* hydroxylated ZrO2(-111) in the monoclinic phase, with 4.5 bridging OH/nm², reaction [C4H9S]* + Ru(tmm)(CO)3 → [C4H9S]Ru(tmm)(CO)2* + CO (Ru(tmm)(CO)3 = tricarbonyl(trimethylenemethane)ruthenium) at a full inhibitor layer of butanethiol (bound by BuSH + OH* → C4H9S* + H2O; 3.0 per nm²), in-plane cell area 1.33 nm², pressure of the gas 10 Pa: transition-state theory on r2SCAN+rVV10 (remark: not checked against measurements; an unconfirmed saddle; with estimated vibrations) Ea(from adsorbed state, 250 °C) in the Arrhenius rate law 1.73 eV, log₁₀ of the Arrhenius prefactor for the surface reaction starting from the adsorbed state, in s⁻¹, at 250 °C 13.0, common logarithm of the forward reaction rate coefficient (per second, from the adsorbed state) at 250 °C -3.7, log kb (base 10, backward reaction, s⁻¹) at 250 °C 6.2, decadic logarithm of the reaction probability per incident molecule at 250 °C -14.3
* bare Cu(111) surface, reaction [C4H9S]* + Hf(MeCp)2Me(OMe) → Me* + [C4H9S]Hf(MeCp)2(OMe)* (Hf(MeCp)2Me(OMe) = methoxo(methyl)bis(methylcyclopentadienyl)hafnium) at a full inhibitor layer of butanethiol (bound by BuSH → C4H9S* + ½ H2; 6.1 per nm²), in-plane cell area 1.48 nm², pressure of the gas 10 Pa: transition-state theory on optB88-vdW//r2SCAN+rVV10 (remark: not checked against measurements; a higher saddle may lie on the way; an inhibitor lifts off the surface, over an unknown barrier; from a constrained structure, not a true saddle; includes a rearrangement of the surface; the top may be a constrained point on the way into the layer; with estimated vibrations) Ea(from adsorbed state, 250 °C) in the Arrhenius rate law 2.02 eV, common logarithm of the forward reaction rate coefficient (per second, from the adsorbed state) at 250 °C -7.9, log10 of the site-normalized forward reaction rate in s⁻¹ at 250 °C, treating the reaction as irreversible -16.2
* bare Ru(0001) surface, reaction Hf(NEtMe)4 → C12H31HfN4* + H* (by C-H scission; Hf(NEtMe)4 = tetrakis(ethylmethylamido)hafnium) at a full inhibitor layer of 3-hexyne (bound by hexyne → C6H9* + ½ H2; 3.2 per nm²), in-plane cell area 1.57 nm², pressure of the gas 10 Pa: transition-state theory on optB88-vdW//r2SCAN+rVV10 (remark: not checked against measurements; with estimated vibrations) Ea(from adsorbed state, 250 °C) in the Arrhenius rate law 1.97 eV, common logarithm of the forward reaction rate coefficient (per second, from the adsorbed state) at 250 °C -9.2, log kb (base 10, backward reaction, s⁻¹) at 250 °C 7.7, decadic logarithm of the reaction probability per incident molecule at 250 °C -20.5
* bare W(110), reaction Mo(NtBu)2(NMe2)2 → Mo(NtBu)2(NMe2)* + NMe2* (Mo(NtBu)2(NMe2)2 = bis(tert-butylimido)bis(dimethylamido)molybdenum) at a full inhibitor layer of 3-hexyne (bound by hexyne → C6H9* + ½ H2; 3.4 per nm²), less one molecule per cell,, 1.48 nm² cell, gas at 10 Pa: transition-state theory on rev-vdW-DF2//r2SCAN+rVV10 (remark: not checked against measurements; a higher saddle may lie on the way; the inhibitors move aside, over an unknown barrier; with estimated vibrations) Ea(from adsorbed state, 250 °C) in the Arrhenius rate law 3.84 eV, common logarithm of the forward reaction rate coefficient (per second, from the adsorbed state) at 250 °C -27.7, decadic logarithm of the reaction probability per incident molecule at 250 °C -41.0
* a-Si3N4 with an areal density of 4.3 per nm² for NH2 and 4.3 per nm² for NH, reaction N-H* + HfCp(NMe2)3 → N-Hf(C5H5)(NMe2)2* + HNMe2 (HfCp(NMe2)3 = (cyclopentadienyl)tris(dimethylamido)hafnium) at a full inhibitor layer of 1,2,4-triazole (bound by triazole + NH2* → C2H2N3* + NH3; 3.4 per nm²), in-plane cell area 1.16 nm², pressure of the gas 10 Pa: transition-state theory on ωB97M-V//r2SCAN+rVV10 (remark: not checked against measurements; an unconfirmed saddle; its edge-sharing tetrahedra may be unusually reactive; one patch of a glass that a learned potential made; the slab has a lower form; with estimated vibrations) Ea(from adsorbed state, 250 °C) in the Arrhenius rate law 0.61 eV, common logarithm of the forward reaction rate coefficient (per second, from the adsorbed state) at 250 °C 7.2, decadic logarithm of the reaction probability per incident molecule at 250 °C -4.9
* amorphous HfO2 with 6.7 OH per nm², reaction Hf(NMe2)4 → HfC8H24N4(H)* (in which the surface's O-H bond parts, with what it took from the surface in brackets; Hf(NMe2)4 = tetrakis(dimethylamido)hafnium) at a full inhibitor layer of hexanethiol (bound by HexSH + OH* → C6H13S* + H2O; 4.2 per nm²), less one molecule per cell,, 1.19 nm² cell, gas at 10 Pa: transition-state theory on HSE06-D3(BJ)//r2SCAN+rVV10 (remark: not checked against measurements; from a constrained structure, not a true saddle; one patch of a glass that a learned potential made; the reference layer relaxed to a lower form; the top may be a constrained point on the way into the layer; with estimated vibrations) Ea(from adsorbed state, 250 °C) in the Arrhenius rate law 0.43 eV, common logarithm of the forward reaction rate coefficient (per second, from the adsorbed state) at 250 °C 7.9, log kb (base 10, backward reaction, s⁻¹) at 250 °C 11.8, log10 of the site-normalized forward reaction rate in s⁻¹ at 250 °C, treating the reaction as irreversible -0.4
* amorphous TiO2 with 4.1 OH per nm², reaction [C4H11O3P]* + Ru(tmm)(CO)3 → [C4H11O3P]Ru(tmm)(CO)2* + CO (Ru(tmm)(CO)3 = tricarbonyl(trimethylenemethane)ruthenium) at a full inhibitor layer of butylphosphonic acid (bound by BuPO3H2 + OH* → PC4H10O3* + H2O; 3.4 per nm²), 1.46 nm² cell, gas at 10 Pa: transition-state theory on rev-vdW-DF2//r2SCAN+rVV10 (remark: not checked against measurements; an unconfirmed saddle; one patch of a glass that a learned potential made; with estimated vibrations) Ea(from adsorbed state, 250 °C) in the Arrhenius rate law 1.71 eV, common logarithm of the forward reaction rate coefficient (per second, from the adsorbed state) at 250 °C -3.7, log kb (base 10, backward reaction, s⁻¹) at 250 °C 9.8, decadic logarithm of the reaction probability per incident molecule at 250 °C -16.1
* methylated amorphous SiO2 with 2.8 Si-CH3/nm² and 1.4 OH/nm² (model of SiOCH), reaction CH3O3S* + H2 → MeSO3H + H* at a full inhibitor layer of methanesulfonic acid (bound by MeSO3H + OH* → CH3SO3* + H2O; 0.7 per nm²), in-plane cell area 1.45 nm², pressure of the gas 10 Pa: transition-state theory on HSE06-D3(BJ)//r2SCAN+rVV10 (remark: r2SCAN+rVV10 missed its lab check on layers' densities and losses; one patch of a glass that a learned potential made; the slab may have a lower form) Ea(from adsorbed state, 250 °C) in the Arrhenius rate law 1.76 eV, common logarithm of the forward reaction rate coefficient (per second, from the adsorbed state) at 250 °C -8.1, log kb (base 10, backward reaction, s⁻¹) at 250 °C 2.5, Arrhenius activation energy for desorption of the gaseous product at 250 °C 0.49 eV, log10 k in s⁻¹ for the product desorption step at 250 °C 11.5, decadic logarithm of the reaction probability per incident molecule at 250 °C -19.8
* amorphous Al2O3 with 7.2 OH per nm², reaction [C2H3O2]* + Mo(cht)(CO)3 → [C2H3O2]Mo(cht)(CO)2* + CO (Mo(cht)(CO)3 = tricarbonyl(cycloheptatriene)molybdenum) at a full inhibitor layer of acetic acid (bound by AcOH + OH* → C2H3O2* + H2O; 5.4 per nm²), less one molecule per cell,, 1.11 nm² cell, gas at 10 Pa: transition-state theory on r2SCAN+rVV10 (remark: not checked against measurements; from a constrained structure, not a true saddle; one patch of a glass that a learned potential made; the reference layer relaxed to a lower form; the slab has a lower form; with estimated vibrations) Ea(from adsorbed state, 250 °C) in the Arrhenius rate law 1.74 eV, log₁₀ of the Arrhenius prefactor for the surface reaction starting from the adsorbed state, in s⁻¹, at 250 °C 11.8, common logarithm of the forward reaction rate coefficient (per second, from the adsorbed state) at 250 °C -5.0, log kb (base 10, backward reaction, s⁻¹) at 250 °C 6.6, decadic logarithm of the reaction probability per incident molecule at 250 °C -15.6
* dimerized Si(100)-(2×1) surface saturated with one H atom per dimer atom, reaction Si-H* + PCl3 → Si-Cl* + PHCl2, in-plane cell area 1.18 nm², pressure of the gas 10 Pa: transition-state theory on rev-vdW-DF2//r2SCAN+rVV10 (remark: this method missed its lab check on sticking probabilities) Ea(from adsorbed state, 250 °C) in the Arrhenius rate law 1.08 eV, common logarithm of the forward reaction rate coefficient (per second, from the adsorbed state) at 250 °C 2.1, log kb (base 10, backward reaction, s⁻¹) at 250 °C -2.7, decadic logarithm of the reaction probability per incident molecule at 250 °C -11.7
* clean TiN (100) facet, reaction Ru(tmm)(CO)3 → Ru(tmm)(CO)2* + CO* (Ru(tmm)(CO)3 = tricarbonyl(trimethylenemethane)ruthenium), in-plane cell area 1.16 nm², pressure of the gas 10 Pa: transition-state theory on rev-vdW-DF2//r2SCAN+rVV10 (remark: this method missed its lab check on sticking probabilities) Ea(from adsorbed state, 250 °C) in the Arrhenius rate law 0.71 eV, common logarithm of the forward reaction rate coefficient (per second, from the adsorbed state) at 250 °C 6.2, log kb (base 10, backward reaction, s⁻¹) at 250 °C 4.6, log10 of the site-normalized forward reaction rate in s⁻¹ at 250 °C, treating the reaction as irreversible 0.5
* amorphous Ta2O5 film surface with an areal OH density of 4.7/nm², reaction O-H* + SiMe2(NMe2)2 → O-SiMe2(NMe2)* + HNMe2 (SiMe2(NMe2)2 = bis(dimethylamino)dimethylsilane), in-plane cell area 1.27 nm², pressure of the gas 10 Pa: transition-state theory on ωB97M-V//r2SCAN+rVV10 (remark: r2SCAN+rVV10 missed its lab check on sticking probabilities; a lower path may exist; one patch of a glass that a learned potential made; the saddle may be that of another motion; the slab has a lower form; with estimated vibrations) Ea(from adsorbed state, 250 °C) in the Arrhenius rate law 0.53 eV, common logarithm of the forward reaction rate coefficient (per second, from the adsorbed state) at 250 °C 9.4, log kb (base 10, backward reaction, s⁻¹) at 250 °C 2.5, decadic logarithm of the reaction probability per incident molecule at 250 °C 0.0
* bare Co(0001) surface, reaction Ru(EtCp)2 → C14H17Ru* + H* (by C-H scission; Ru(EtCp)2 = bis(ethylcyclopentadienyl)ruthenium), in-plane cell area 0.84 nm², pressure of the gas 10 Pa: transition-state theory on rev-vdW-DF2//r2SCAN+rVV10 (remark: this method missed its lab check on sticking probabilities; a lower, reacted state exists; crowded by its periodic images; the saddle may be that of another motion; with estimated vibrations) Ea(from adsorbed state, 250 °C) in the Arrhenius rate law 0.58 eV, common logarithm of the forward reaction rate coefficient (per second, from the adsorbed state) at 250 °C 6.8, log kb (base 10, backward reaction, s⁻¹) at 250 °C 3.4, decadic logarithm of the reaction probability per incident molecule at 250 °C -1.2
* bare Mo(110) surface, reaction Ru(PhEt)(Et-chd) → C16H21Ru* + H* (by C-H scission; Ru(PhEt)(Et-chd) = (1-ethyl-1,4-cyclohexadiene)(ethylbenzene)ruthenium), in-plane cell area 1.12 nm², pressure of the gas 10 Pa: transition-state theory on rev-vdW-DF2//r2SCAN+rVV10 (remark: this method missed its lab check on sticking probabilities; crowded by its periodic images; the adsorbed molecule has a nearly broken bond) Ea(from adsorbed state, 250 °C) in the Arrhenius rate law 0.31 eV, common logarithm of the forward reaction rate coefficient (per second, from the adsorbed state) at 250 °C 10.8